DFT results

tetragonal Y<sub>5</sub>BSe<sub>4</sub> (I4/m, no. 87)
functional: MACE-MPA-0 (machine-learned potential)
G<sub>H</sub>: 45.45 GPa
Hill-averaged Young's modulus: 112.8 GPa
elastic constant C<sub>11</sub>: 135.6 GPa
elastic constant C<sub>12</sub>: 39.91 GPa
elastic constant C<sub>13</sub>: 27.56 GPa
elastic constant C<sub>33</sub>: 197.4 GPa